Calculated properties

Within r2SCAN+rVV10, the Fm-3m MgSe(100)/F-43m GaN(100) interface, lattice match 2 is found to have a W_sep of 2.09 J m-2, a minimum atom–atom distance between film and substrate of 2.03 Å and an interface dipole potential of 0.824 eV. the P6_3/mmc Ti2GaN(10-10)/P6_3mc AlN(10-10) interface was studied in r2SCAN+rVV10 (remark: this method failed a lab check: work of separation), where its W_sep equals 1.44 J m-2.